[HSE06 hybrid DFT] monoclinic Hf3WAl8 (space group No. 8), neutral Hf-on-Al antisite (HfAl) (site 1 of 4), 36-atom cell, from the pure elements (remark: doubtful: it includes the strain energy of another functional's geometry): E_form = 1.23 eV
[PET-OMat-S (machine-learned potential)] monoclinic BaTi2AlO6 (space group No. 8), neutral Ti vacancy (VTi) (5-fold site), 30-atom cell, from the pure elements: E_form = 3.79 eV
[DFT (PBEsol)] cubic Y6In2O (space group No. 225), neutral interstitial O (O_i), 36-atom cell, from the pure elements: E_form = -6.75 eV
[rev-vdW-DF2] tetragonal PtPd5As (space group No. 123), neutral Pd vacancy (VPd) (11-fold site), 28-atom cell, from the pure elements (remark: doubtful: it includes the strain energy of another functional's geometry): E_form = 1.12 eV